Crystal  Symmetry  Case  Method  Result
MnGa3  P42/mnm, no. 136  neutral V_{Mn} center, manganese-rich environment  r2SCAN  unrelaxed defect formation energy 1.86 eV; change in total magnetic moment 1.4 μ_B
Mg2OSe  Pmmn  (001) surface, ending in MgSe over O, from the bulk band edges  HSE06  E_vac − E_CBM 2.27 eV
Cs2Mo3As3 (21-30) surface  P-6m2, no. 187  As (out of CsAs2) termination above As (out of CsMoAs), Mo (out of CsMo), Mo (out of MoAs) and As  r2SCAN+rVV10  E_vac − E_F 3.89 eV
MAX-phase Zr2InN  -  N hopping between interstitial positions, path: the easiest  r2SCAN on a learned potential's paths  migration energy ΔE_m 1.21 eV
HfSe3  P21/m, no. 11  Sb_{Se} center, 2e (0.61, 0.25, 0.83)  HSE06  (3+/2+) level relative to the valence band maximum 0.04 eV; (3+/2+) level's depth below the conduction band minimum 0.90 eV; (2+/+) level relative to the valence band maximum 0.13 eV; (2+/+) level's depth below the conduction band minimum 0.82 eV; (+/0) level relative to the valence band maximum 0.44 eV; donor ionization energy (+/0) 0.50 eV
InAl2As3  Cc, no. 9  Si_{Al} center, crystallographic site 4a located at 0.0, 0.42, 1  HSE06  (+/0) level relative to the valence band maximum 2.02 eV; donor ionization energy (+/0) 0.01 eV
CdP4  P21/c, no. 14  Ge_{P} center, 4e (0.4, 0.6, 0.1), under optimal growth conditions for forming this defect  r2SCAN with HSE06 band edges  charge-state 0 formation energy (E_F at the VB maximum) 0.65 eV; charge-state -1 formation energy (E_F at the VB maximum) 0.66 eV
2H-WS2  P63/mmc, no. 194  O_{S}-O_{S} associate  r2SCAN  energy of the lowest-lying structure found with net charge 0 and pair distance 4.44 Å, referenced to the closest pair 0.23 eV; energy of the lowest-lying structure found with net charge 0 and pair distance 4.74 Å, referenced to the closest pair 0.20 eV